{"formula": "ScBiO3", "sg": "Cc", "case": "-1.5% biaxial strain in the (100) plane", "xc": "HSE", "theoretical band gap [eV]": 3.66}
{"formula": "NiCN2", "sg": "R-3m", "xc": "HSE", "theoretical band gap [eV]": 3.13}